First-principles data

Task: estimate the DFT (r2SCAN) result for the (0001) C2TaTi3 surface (R-3m).
Answer: work function 4.67 eV

Q: What does DFT (r2SCAN) give for the (20-1) Cu5Ge2Se7 surface (C2)?
A: The work function is 5.22 eV.

Q: What does DFT (r2SCAN) give for the (151) surface of C49 TiSi2 (Cmcm)?
A: The work function is 4.37 eV.
Measurements on TiSi2 (Fddd) find a work function of 3.95 eV.

Task: estimate the DFT (r2SCAN) result for the (100) orthorhombic perovskite CaO3V surface.
Answer: work function 4.09 eV

Task: estimate the DFT (PBEsol) result for the (211) AlHfZn2 surface (P4/mmm).
Answer: work function 4.02 eV

Q: What does r²SCAN+rVV10 give for the (100) surface of LaCoSb2 (P4/nmm)?
A: The work function is 3.74 eV.

Task: estimate the DFT (r2SCAN) result for the (10-14) GeLaZn surface (P63/mmc).
Answer: work function 3.43 eV

Task: estimate the DFT (r2SCAN) result for the (010) C2GaNb5 surface (Immm).
Answer: work function 3.50 eV

Task: estimate the DFT (r2SCAN) result for the (10-14) AsDyPt surface (P63/mmc).
Answer: work function 3.91 eV

Q: What does r²SCAN+rVV10 give for the (11-21) Mg5Sr surface (P6/mmm)?
A: The work function is 3.50 eV.

Q: What does r²SCAN+rVV10 give for the (10-10) Mo3Te3Tl surface (P63/m)?
A: The work function is 3.84 eV.

Task: estimate the DFT (PBEsol) result for the (103) Cu2Ge2Th surface (I4/mmm).
Answer: work function 3.85 eV

Q: What does r²SCAN+rVV10 give for the (101) surface of TaNiB2 (Pnma) (no spin)?
A: The work function is 4.64 eV.

Q: What does rev-vdW-DF2 give for the (20-21) SbTe2 surface (P-3m1)?
A: The work function is 4.73 eV.

Task: estimate the DFT (r2SCAN) result for the (111) L12 CoNi3 surface (Pm-3m).
Answer: work function 4.90 eV

Task: estimate the DFT (r2SCAN) result for the (10-4) surface of Ba6Ga2O (P21/c).
Answer: work function 2.44 eV